DFT results

Experiment gives GeS (orthorhombic, Pnma) a formation enthalpy of -69 kJ/mol. r2SCAN+rVV10 gives orthorhombic GeS (space group Pnma) (no spin) a formation enthalpy of -0.28 eV/atom.
r2SCAN meta-GGA gives Ni₃RhSi₂ (space group Pmc2₁, orthorhombic) a net spin moment of 0.00 μB per atom.
r2SCAN+rVV10 gives Ho₅BiTe₅ (space group C2/m, monoclinic) a ρ of 8.19 g cm⁻³, a decomposition energy ΔEd (compound minus competing phases) of 8 meV/atom and a density of states at the Fermi energy of 0.31 per eV per atom.
r2SCAN+rVV10 predicts that Hg₂₄Zn₇ReSe₃₂ (space group I4̄2m, tetragonal) has a bulk modulus B of 56 GPa.
HSE06 hybrid DFT predicts that ordered In₀.₈₇₅Al₀.₁₂₅Sb (space group F4̄3m, cubic) has a formation enthalpy of -0.23 eV/atom.
r2SCANh predicts that orthorhombic Ru₂Si₃ has a formation enthalpy of -0.72 eV/atom.
r2SCAN meta-GGA predicts that the (116) face of C11b Hf₂Cu has a surface energy of 2.17 J/m2.
r2SCAN meta-GGA predicts that the (015) surface of V3W3B8 (space group Pmm2) has a surface energy of 2.60 J/m2.